According to optB88-vdW//rev-vdW-DF2, the reaction Mo((CH3)3CN)2Cl2* → Mo((CH3)3CN)2Cl* + Cl* on Mo(110) precovered with 3.4 C2H5 per nm² (1.75 nm² cell) (remark: the same calculation in rev-vdW-DF2 missed its lab check on clean surfaces' barriers; it may split as it lands; the saddle has no imaginary mode on a rigid slab) has an activation barrier from the adsorbed reactant of 0.08 eV.